Compound & Symmetry & Case & Functional & Result \\
\hline
TaV$_{5}$N$_{6}$ & P$\bar{6}$m2, No. 187 & - & PW91 & calculated electronic band gap 0.0 eV \\
TaSiC2 & P63mc & at 6 GPa & GGA-PBE & density of states at the Fermi level 0.363 states/eV per atom \\
Rb$_{2}$FBr & P4/mbm, No. 127 & at 8 gigapascals & PET-OMAD-S (machine-learned potential) & V/N 23 Å3/atom \\
ordered VS$_{0.75}$Se$_{0.75}$Te$_{0.5}$ & Pm, No. 6 & - & LAK & density of electronic states g(E) within roughly 0.4 eV on either side of the Fermi level 0.337 states/eV per atom; spin polarization ratio near the Fermi energy -27.10 %; highest spin moment of any atom 1.039 μ_B \\